According to PET-OMAD-S (machine-learned potential), Bi₃Ga₃Au₄ in P3m1, No. 156 has a frequency of the lowest Γ-point optical mode (negative values denote imaginary frequencies) of 13.87 cm⁻¹.
At the PET-OMAD-S (machine-learned potential) level, ordered ZrNb₂MoSi₁.₅Ge₀.₅ in C2, No. 5 shows a frequency of the lowest Γ-point optical mode (negative values denote imaginary frequencies) of 83.87 cm⁻¹.
According to r2SCAN meta-GGA, Sr2HfFeO6 in Fm-3m has a frequency of the lowest Γ-point optical mode (negative values denote imaginary frequencies) of -27.95 cm⁻¹.
According to DFT (PBEsol), Al₅GaInSb₇ in R3m, No. 160 has a frequency of the lowest Γ-point optical mode (negative values denote imaginary frequencies) of 24.44 cm⁻¹.
At the PET-OMat-S (machine-learned potential) level, B₃AlP₄ in Amm2, No. 38 shows a frequency of the lowest Γ-point optical mode (negative values denote imaginary frequencies) of 123.5 cm⁻¹.
According to DFT (PBEsol), tetragonal strontium titanium oxide ((001) in-plane biaxial strain of -3%, no out-of-plane cell relaxation) has a frequency of the lowest Γ-point optical mode (negative values denote imaginary frequencies) of 64.32 cm⁻¹, an ε∞ (isotropic average) of 6.309, a zero-frequency electronic refractive index (directional average) of 2.512 and a refractive index difference ne − no of -0.014. Experiment gives unstrained SrTiO3 (Pm-3m) an electronic permittivity of 6.1 (refractive index squared) and a refractive index of 2.49 (average index, visible). Experiment gives unstrained SrTiO3 (phase not stated) a size of the birefringence of 0.001 (single crystal, 99% 18O-substituted, ferroelectric, approximate low-temperature maximum, zero field, rotating analyzer).
At the vdW-DF3-opt1 level, RhTa in P4/nmm, No. 129 shows a frequency of the lowest Γ-point optical mode (negative values denote imaginary frequencies) of 117.7 cm⁻¹.
At the r2SCAN meta-GGA level, SnV₇ in I4/mmm, No. 139 shows a frequency of the lowest Γ-point optical mode (negative values denote imaginary frequencies) of 117.6 cm⁻¹.
According to MACE-MPA-0 (machine-learned potential), ScCa₃NSb₂ in Immm, No. 71 has a frequency of the lowest Γ-point optical mode (negative values denote imaginary frequencies) of -156.9 cm⁻¹.
At the PET-OMat-S (machine-learned potential) level, Sr2Fe2BiSbN in Cm shows a frequency of the lowest Γ-point optical mode (negative values denote imaginary frequencies) of 65.57 cm⁻¹.
At the BEEF-vdW level, KLuTe2 in R-3m shows a frequency of the lowest Γ-point optical mode (negative values denote imaginary frequencies) of 88.66 cm⁻¹.
According to MACE-MPA-0 (machine-learned potential), Co₆IrRu in Pmm2, No. 25 has a frequency of the lowest Γ-point optical mode (negative values denote imaginary frequencies) of 97.85 cm⁻¹.
According to DFT (PBEsol), Zn₄CuBa₅ in P4/mmm, No. 123 has a frequency of the lowest Γ-point optical mode (negative values denote imaginary frequencies) of 27.28 cm⁻¹.
According to DFT (PBEsol), CuAs₃O₈ in C2/m, No. 12 has a frequency of the lowest Γ-point optical mode (negative values denote imaginary frequencies) of 28.28 cm⁻¹.
At the DFT (PBEsol) level, Ga₂NSb in P3m1, No. 156 (at 10 GPa) shows a frequency of the lowest Γ-point optical mode (negative values denote imaginary frequencies) of 35.16 cm⁻¹.
According to PET-OMat-S (machine-learned potential), Bi₂Sc₆SbS₃ in C2/m, No. 12 has a frequency of the lowest Γ-point optical mode (negative values denote imaginary frequencies) of 65.37 cm⁻¹.
According to PET-OMat-S (machine-learned potential), RuPd₂CoGe₈ in C2, No. 5 has a frequency of the lowest Γ-point optical mode (negative values denote imaginary frequencies) of 71.77 cm⁻¹.
At the MACE-MPA-0+D3(BJ) (machine-learned potential) level, Li2MgCdBi2 in P-4m2 shows a frequency of the lowest Γ-point optical mode (negative values denote imaginary frequencies) of 25.48 cm⁻¹.
At the BLYP level, Cs2RuF6 in P-3m1 shows a frequency of the lowest Γ-point optical mode (negative values denote imaginary frequencies) of 51.68 cm⁻¹.
According to PET-OMAD-S (machine-learned potential), ordered Hf₁.₅Ti₀.₅BiAs in P3m1, No. 156 has a frequency of the lowest Γ-point optical mode (negative values denote imaginary frequencies) of 67.12 cm⁻¹.
According to PET-MAD-S 1.6 (machine-learned potential), NbZr₂B₄ in Immm, No. 71 has a frequency of the lowest Γ-point optical mode (negative values denote imaginary frequencies) of 177.0 cm⁻¹.
At the MACE-MPA-0 (machine-learned potential) level, CuLaCaS₃ in Cmcm, No. 63 shows a frequency of the lowest Γ-point optical mode (negative values denote imaginary frequencies) of 63.83 cm⁻¹.
According to DFT (PBEsol), hexagonal close-packed magnesium metal (biaxial ε∥ = +2%, (0001) plane) (remark: doubtful: the k-mesh, or the interpolation on it, may be too coarse) has a frequency of the lowest Γ-point optical mode (negative values denote imaginary frequencies) of 130.1 cm⁻¹.
At the PET-OMat-S (machine-learned potential) level, WNb₄B₆ in Cmmm, No. 65 shows a frequency of the lowest Γ-point optical mode (negative values denote imaginary frequencies) of 99.23 cm⁻¹.
According to SevenNet-l3i5 (machine-learned potential), CdHg2ZnS4 in P3m1 has a frequency of the lowest Γ-point optical mode (negative values denote imaginary frequencies) of 22.46 cm⁻¹.
At the r2SCAN meta-GGA level, Gd3Si2 in P4/mbm shows a frequency of the lowest Γ-point optical mode (negative values denote imaginary frequencies) of 73.98 cm⁻¹.
According to PET-OMat-S (machine-learned potential), CoCuAl5 in R3m has a frequency of the lowest Γ-point optical mode (negative values denote imaginary frequencies) of 61.78 cm⁻¹.
At the DFT (PBEsol) level, ordered Mg₀.₅Hg₀.₅S₀.₇₅Se₀.₂₅ in R3m, No. 160 shows a frequency of the lowest Γ-point optical mode (negative values denote imaginary frequencies) of 23.05 cm⁻¹, a strong-absorption onset (α = 10 μm⁻¹) of 2.154 eV, an optical reflectivity at a wavelength of 589 nm of 23.59 %, a n(589 nm) of 2.811, an imaginary refractive index (589 nm) of 0.438 and a n(193 nm) of 2.283.
According to SevenNet-l3i5 (machine-learned potential), Al₂CoSeO₈ in Cmmm, No. 65 has a frequency of the lowest Γ-point optical mode (negative values denote imaginary frequencies) of 141.9 cm⁻¹.
At the PET-OMat-S (machine-learned potential) level, Ga₁₃C₂ in R3̄m, No. 166 shows a frequency of the lowest Γ-point optical mode (negative values denote imaginary frequencies) of 54.65 cm⁻¹.
At the MACE-MPA-0 (machine-learned potential) level, IrRbPO₆ in P312, No. 149 shows a frequency of the lowest Γ-point optical mode (negative values denote imaginary frequencies) of 53.35 cm⁻¹.
According to PET-OMAD-S (machine-learned potential), Rb₂SiAsP in Ima2, No. 46 has a frequency of the lowest Γ-point optical mode (negative values denote imaginary frequencies) of 52.30 cm⁻¹.